DFT results

tetragonal Ti3Rh2Pd in No. 123 / DFT-HSE06 / magnetization M: 0.36 μB/atom
hexagonal Hf2In in No. 194 / DFT-PBEsol / mean atomic volume: 21.0 Å3/atom
HfZr2SiC4 in P3m1, +1.5% biaxial strain in the (11-20) plane / DFT-HSE06 / computed direct gap Eg,dir: 1.698 eV
tetragonal InAl2P3 in No. 119 / DD-r2SCANH / computed energy band gap: 2.42 eV
IrB2 in Pmmn / DFT-r2SCAN / enthalpy of formation: -0.11 eV/atom
K2Tl3InI6 in C2 / DFT-r2SCAN (remark: doubtful) / electron effective mass: 0.47 mₑ
trigonal KRhS2 in No. 164 / DFT-PBEsol / Debye temperature from elastic wave velocities: 361.4 K
monoclinic YAlPAs in No. 9 / DFT-HSE06 / electron effective mass: 0.25 mₑ
orthorhombic CoPdAgIn in No. 47 / DFT-HSE06 / computed energy band gap: 0.00 eV
Y2Ga2Al3As7 in R3m, on the lattice of In2Ga2Al3As7 / SCAN+rVV10 / computed energy band gap: 1.17 eV
rhombohedral CdAlSbSe in No. 160, -1.2% biaxial strain parallel to (0001) / DFT-PBEsol / elastic strain energy: 2.833 meV per atom / average in-plane stress (tensile positive): -1.245 GPa
cubic cesium tantalate / DFT (LDA) / mean atomic volume: 13.4 Å3/atom